Crystal, Symmetry, System, Method, Remark, Result
IrCoPbO6, P312, -, DFT-LDA, -, electronic DOS in a window of about ±0.4 eV centered on the Fermi energy 0.690 states/eV per atom
AuNb₃N, No. 166, "In_Au center, 1 out of 7", r2SCAN meta-GGA, -, electronic DOS in a window of about ±0.4 eV centered on the Fermi energy 0.727 states/eV per atom
Ti₃SiCN, No. 164, "O_C center, 1 out of 8", SG4, -, electronic DOS in a window of about ±0.4 eV centered on the Fermi energy 0.373 states/eV per atom
Ta₅TiC₃, No. 146, "Mo_Ta center (site 2 of 3), 1 out of 20", r²SCAN+SOC, -, electronic DOS in a window of about ±0.4 eV centered on the Fermi energy 0.380 states/eV per atom
Zr₃S₃Se₂Te, No. 156, -, DFT-LDA, doubtful, electronic DOS in a window of about ±0.4 eV centered on the Fermi energy 0.201 states/eV per atom
EuSeO₃Cl, No. 62, "neutral V_O center (2-fold site), periodic cell with 24 atoms", r2SCAN meta-GGA, -, electronic DOS in a window of about ±0.4 eV centered on the Fermi energy 0.313 states/eV per atom; spin polarisation of the electronic states near the Fermi level 99.68 %; net magnetic moment of the simulation cell (spin only) 26 μ_B; maximum local spin moment 6.293 μ_B
ZnLaMg₄, No. 51, -, optB86b-vdW, -, electronic DOS in a window of about ±0.4 eV centered on the Fermi energy 0.575 states/eV per atom
MgCa₂Ba, No. 123, -, r2SCAN meta-GGA, -, electronic DOS in a window of about ±0.4 eV centered on the Fermi energy 1.147 states/eV per atom
Rh₅Sr₈, No. 221, -, DFT (PBEsol), -, electronic DOS in a window of about ±0.4 eV centered on the Fermi energy 0.640 states/eV per atom
ordered SrSi₀.₂₅Ge₀.₇₅, No. 25, "Ga_Ge center (site 1 of 3), 1 out of 12", HSEsol, -, electronic DOS in a window of about ±0.4 eV centered on the Fermi energy 0.247 states/eV per atom
In₄CuIr, No. 69, "Fe_Cu center, 1 out of 4", HSE06 hybrid DFT, -, electronic DOS in a window of about ±0.4 eV centered on the Fermi energy 0.416 states/eV per atom; spin polarisation of the electronic states near the Fermi level 0.02 %; net magnetic moment of the simulation cell (spin only) 3.387 μ_B; maximum local spin moment 3.323 μ_B
Zr₆B₃N₂, No. 12, -, MS-B86bl, -, electronic DOS in a window of about ±0.4 eV centered on the Fermi energy 0.416 states/eV per atom